* tetragonal RuPdAs in P4/nmm, #129: r2SCAN+SOC average volume per atom 15.7 Å³/atom
* rhombohedral NiCu2In4 in R-3m, #166: SevenNet-0 (machine-learned potential) polycrystalline shear modulus in the Voigt-Reuss-Hill approximation 16.56 GPa, modulus of elasticity (Hill average) 46.18 GPa, single-crystal elastic constant C11 90.91 GPa, single-crystal elastic constant C12 65.77 GPa, single-crystal elastic constant C13 62.19 GPa, single-crystal elastic constant C33 92.77 GPa